Computed values

compound	space group	method	remark	mixing energy relative to NiAl₂O₄ and PdAl₂O₄ in the Fd3̄m structure [meV/atom]
cubic Al₄NiO₈Pd	#216	revPBE	doubtful: it includes the strain energy of another functional's geometry	6.560